First-principles data

Formula, Case, Theory, Remark, Segregation energy from the tenth atomic layer to the second atomic layer (negative if favourable) [eV], Segregation energy from the tenth atomic layer to the fourth atomic layer (negative if favourable) [eV], Segregation energy from the tenth atomic layer to the sixth atomic layer (negative if favourable) [eV], Segregation energy from the tenth atomic layer to the eighth atomic layer (negative if favourable) [eV]
H-capped InP(001)-2×2, "neutral Ga atom on In's site, one hydrogen atom per dimer, 1.39 nm² surface cell", rev-vdW-DF2//r2SCAN+rVV10, r2SCAN+rVV10 missed its lab check, 0.04, -0.18, 0.00, -0.05
H-covered InP(001)-2×2, "neutral Be atom on In's site, one H on each dimer, 1.39 nm² cell", HSE06-D3(BJ)//r2SCAN+rVV10, r2SCAN+rVV10 missed its lab check; a carrier lies partly on the slab's underside; its electronic state is in doubt; may include the trapping of the dopant's carrier, -0.20, -0.41, -0.04, -0.10